DFT results

We ran HSE06 on r²SCAN geometries on an O atom (bonded to 3 Ga; 2.89 Å from the defect) at an O vacancy holding one H (charge +1; as H on metal; the missing O was bonded to 3 In and 1 Ga; nearest metals Ga at 1.9 Å, In at 2.5 Å, In at 2.5 Å, In at 2.6 Å and Ga at 3.3 Å) in low-density amorphous structure of InGaZnO4 at 5.53 grams per cubic centimetre (remark: such values missed their lab check; a learned potential made the glass) and found that its electric quadrupole coupling constant C_Q of the O-17 nucleus is 6.21 MHz. We ran r²SCAN+rVV10 on the band of the O-H stretch of hydrogen-bonded OH bonded to Si (the highest in wavenumber of 3 such; one mode per cell) at the reacting site before the step O-H* + HfCl4 → O-HfCl3* + HCl on OH-terminated amorphous SiO2 (4.1 OH nm⁻²) (1.5 nm² per periodic cell) (remark: such values missed their lab check in r2SCAN+rVV10; one small patch, and a learned potential made the glass; rough for a hydrogen-bonded group) and found that its anharmonic wavenumber estimated from a Morse potential is 3471 cm-1. We ran transition-state theory on optB88-vdW//r²SCAN+rVV10 on (cyclopentadienyl)tris(dimethylamido)hafnium adsorbed on a full inhibitor layer of 1,2,4-triazole (bound by triazole → C2H3N3*; 3.8 per nm²), less one molecule per cell, on bare Ru(0001) (1.57 nm² cell, gas at 10 Pa) (remark: not checked against measurements; with estimated vibrations) and found that its log₁₀ of the equilibrium fractional surface coverage of the undissociated molecule at 250 °C, reactions excluded is -3.6. We ran ωB97M-V//ωB97X-D3(BJ) on TiF3Cl⁺ → TiF2Cl⁺ + F (gas phase) (remark: not checked against measurements) and found that its dissociation energy at 0 K is 2.77 eV. We ran r²SCAN ΔSCF on r²SCAN+rVV10 geometries on a surface Hf atom (bonded to 6 O, and to N of the adsorbate; 1.8 Å below the adsorbate-free surface's top heavy atom; one of 2 alike) beside reacted Sn(NMe2)4 (turned into C8H25N4Sn (with H from the slab, on Hf and O)) on hydroxylated (-111) face of monoclinic-phase HfO2 bearing 2.3 terminal and 2.3 bridging OH groups per square nanometer (at a coverage of 0.76/nm²) (remark: its lab check passed, but had no case like this; its calibration, in a metal, may not carry over; other products may be lower; less sure for a transition metal in a compound) and found that its Hf 4f7/2 core-electron binding energy (CEBE) from the adsorbate-free substrate's vacuum level on a scale anchored to one measured line is 21.47 eV.